Simulation summary

compound; system; method; remark; result
the aqueous cleavage of the Ge-O bond of Ge(GeH3)(OH)2-OGeH3 (a cluster model of germanium's native oxide) by acid hydrolysis with H3O⁺; 3 further explicit waters, etchant at 1 mol/L, associative path; LC-ωPBE-D3(BJ)/SMD//B3LYP-D4; "this method missed its lab check; probably too high, as the hydronium must stay beside the bond"; "ΔG_RC relative to isolated reactants (T = 25 °C) 17.5 kJ mol⁻¹; free energy of TS1 (Ge–O formation with H transfer) relative to the isolated reactants at 25 °C 42.8 kJ mol⁻¹; Gibbs energy of the addition intermediate at 25 °C measured from the isolated reactants 45.8 kJ mol⁻¹; G_rel of transition state 2 (H transfer and Ge–O bond rupture, 25 °C, zero at the isolated reactants) 46.8 kJ mol⁻¹; Gibbs free energy of the product complex relative to the separated reactants at 25 °C 37.9 kJ mol⁻¹"
4H-silicon carbide; substitutional magnesium on the silicon site neighboring substitutional magnesium on the silicon site, h and k Si sites, moment 5 μB for q = +1 and 4 μB for q = 0, metastable structure for q = 0; DD-r2SCAN + one-dimensional multiphonon theory with HSE06 coupling; "the spin is unsure; the carrier changes its orbital on the way; such values missed their lab check badly, and real capture can be far faster"; direct nonradiative multiphonon hole capture cross section at T = 300 K, initial charge state 0 8.8e-15 cm²